DFT results

rhombohedral Cd3Pb2STe4 [R3m] by GGA-PBEsol => calculated smallest valence-to-conduction band gap at the same k-point 1.178 eV
rhombohedral TaCu3Se3Te [R3m] by HSE => calculated smallest valence-to-conduction band gap at the same k-point 2.790 eV